{"formula": "Fm-3m Ar(110) on R-3 CaSnF6(01-12)", "xc": "r2SCAN+rVV10", "work per unit area to separate the interface into two free surfaces [J/m²]": 0.128, "minimum interfacial distance [Å]": 3.28, "interface dipole (ID) [eV]": 0.229}